Crystal	Symmetry	System	Theory	Remark	Result
aluminum monoselenide	No. 12	2D form, 1 layer thick	r2SCAN+D4	-	directionally averaged hole effective mass (harmonic mean) 0.751 m0
lithium bismuthate	No. 148	-	AM05	-	directionally averaged hole effective mass (harmonic mean) 3.589 m0
ordered LiAl$_{0.25}$Ga$_{0.75}$C	No. 215	-	r2SCAN+D3(BJ)	-	directionally averaged hole effective mass (harmonic mean) 0.377 m0; E$_{mix}$ (ref. LiGaC and LiAlC, both F$\bar{4}$3m) -0.630 meV/atom
ordered Mg$_{0.375}$Zn$_{0.625}$Te	No. 8	-	PBEsol	-	directionally averaged hole effective mass (harmonic mean) 0.284 m0
BiSbAsPO$_{10}$	No. 1	-	PBEsol	doubtful	directionally averaged hole effective mass (harmonic mean) 2.681 m0
BaCaSr2Zr4O12	Imm2	-	mBJ	doubtful	directionally averaged hole effective mass (harmonic mean) 2.048 m0
HfGeZrTiO$_{8}$	No. 82	-	WC	-	directionally averaged hole effective mass (harmonic mean) 2.023 m0
ordered Sc$_{0.5}$In$_{0.5}$N	No. 59	-	PBE	-	directionally averaged hole effective mass (harmonic mean) 0.590 m0; G$_{H}$ 104.3 GPa; aggregate Young's modulus Y (VRH) 261.6 GPa; Poisson's ratio (Voigt–Reuss–Hill average) 0.254; v$_{L}$ (polycrystal) 7.062 km/s